Simulation summary

* tetragonal RbH₂PO₄: PBE0 E_f -1.90 eV atom⁻¹ [experimental value: formation enthalpy = -1569.7 kJ/mol (298 K)]